With HSE12s+SOC, we obtain for VPt (space group P4/mmm) (+1% biaxial strain in the (001) plane) a wavenumber of the lowest-lying optical phonon at the Brillouin zone centre (negative if imaginary) of 177.3 1/cm.
With PET-OMAD-S (machine-learned potential), we obtain for TlHfS2Cl (space group P2_1/m, monoclinic) a wavenumber of the lowest-lying optical phonon at the Brillouin zone centre (negative if imaginary) of 28.37 1/cm.
With PET-OMat-S (machine-learned potential), we obtain for ordered Ba0.5Sr0.5Au (space group P4/mmm, tetragonal) a wavenumber of the lowest-lying optical phonon at the Brillouin zone centre (negative if imaginary) of 47.32 1/cm.
With HSE, we obtain for MgHfRuCu (space group F-43m, cubic) a wavenumber of the lowest-lying optical phonon at the Brillouin zone centre (negative if imaginary) of 146.7 1/cm.
Calculations on Al4NAs3 (space group Amm2, orthorhombic) ((010) plane strained biaxially by +1%) with GGA-PBEsol yield a wavenumber of the lowest-lying optical phonon at the Brillouin zone centre (negative if imaginary) of 63.40 1/cm.
With GGA-PBEsol, we obtain for ordered In0.5Ga0.5As0.25P0.5Sb0.25 (space group P2, monoclinic) ((100) plane strained biaxially by -1%) a wavenumber of the lowest-lying optical phonon at the Brillouin zone centre (negative if imaginary) of 50.48 1/cm.
With r²SCAN+rVV10, we obtain for GeO (space group Pmn21) a wavenumber of the lowest-lying optical phonon at the Brillouin zone centre (negative if imaginary) of 109.2 1/cm, a Tr(κ_L)/3 at 300 K of 13.45 W/mK and an average lattice thermal conductivity of the isotopically pure crystal at 300 K of 13.84 W/mK.
Calculations on HfNb4 (space group C2/m) with r²SCAN yield a wavenumber of the lowest-lying optical phonon at the Brillouin zone centre (negative if imaginary) of 52.08 1/cm.
Calculations on ordered In0.5Al0.5P (space group I-42d, tetragonal) with HISS+SOC yield a wavenumber of the lowest-lying optical phonon at the Brillouin zone centre (negative if imaginary) of 93.06 1/cm.
Calculations on Cs2PdBr4 (space group I4/mmm) with GGA-PBEsol yield a wavenumber of the lowest-lying optical phonon at the Brillouin zone centre (negative if imaginary) of 23.71 1/cm, an average electronic part of the relative permittivity of 2.994 and a long-wavelength refractive index n_∞ averaged over polarisation directions of 1.730.
Calculations on SnAuAgIn (space group I-4m2, tetragonal) with GGA-PBEsol yield a wavenumber of the lowest-lying optical phonon at the Brillouin zone centre (negative if imaginary) of 47.83 1/cm.
Calculations on Pd3CuZn2 (space group P4/mmm, tetragonal) with HSE12s yield a wavenumber of the lowest-lying optical phonon at the Brillouin zone centre (negative if imaginary) of 95.70 1/cm.